Calculations on orthorhombic ZrSn₂SiO₆ [No. 38] (constrained to the Ge₂ZrSiO₆ lattice) with DFT-PBEsol yield a m_e* of 0.35 m_e.
Calculations on rhombohedral Sn₂Rb₂O₃ [No. 166] ((0001) in-plane biaxial strain of +0.5%) with DFT-PBE (remark: doubtful: the differences between the cells may be largely numerical noise or rounding) yield a m_e* of 0.34 m_e.
With DFT-PBEsol, we obtain for monoclinic Al₂GaYO₆ [No. 8] a m_e* of 0.36 m_e.
Calculations on tetragonal ordered K₀.₅Li₀.₅HS [No. 115] (at 12 GPa) with BLYP yield a m_e* of 0.31 m_e.
With PBEsol+D3, we obtain for Al6P5As [P3m1] (at 1 GPa) a m_e* of 0.31 m_e.
Calculations on Zr5S8Se2 [P-3m1] (on the lattice of Sn5S8Se2) with DFT-PBEsol yield a m_e* of 0.57 m_e.
With DFT (LDA), we obtain for monoclinic Sn₂K₂Se₅ [No. 15] a m_e* of 0.45 m_e.
Calculations on CaAg2GeO4 [I-42m] (+2.4% uniaxial strain along [100], other dimensions held) with DFT (LDA) yield a m_e* of 0.22 m_e.
With r2SCAN+D3(BJ), we obtain for Hf2ZrTiO8 [C222] (+3.6% biaxial strain in the (001) plane, other dimensions held) (remark: doubtful) a m_e* of 1.13 m_e.
Calculations on hexagonal ordered Ge₁.₅Si₁.₅N₄ [No. 174] with DFT-PBE yield a m_e* of 0.36 m_e.
With DFT-PBEsol, we obtain for orthorhombic InCsI₄ [No. 65] a m_e* of 0.35 m_e.
Calculations on CdZnSSe [P3m1] (-0.75% biaxial strain in the (0001) plane) with PBEsol+D3(BJ) yield a m_e* of 0.10 m_e.
With DFT-PBEsol, we obtain for orthorhombic CaSrSi [No. 62] a m_e* of 0.18 m_e.
Calculations on a free-standing 2D crystal of ordered In₀.₇₅Ga₀.₂₅Se₀.₇₅S₀.₂₅ (under an in-plane biaxial strain of +0.75%) with DFT-r2SCAN yield a m_e* of 0.22 m_e.
Calculations on Pb2HgZnS4 [Cm] with DFT (LDA) yield a m_e* of 0.20 m_e.
Calculations on trigonal ordered Hf₀.₅Zr₀.₅SnS₄ [No. 156] ((0001) plane strained biaxially by +1.6%, remaining dimensions unchanged) with DFT (LDA) yield a m_e* of 0.60 m_e.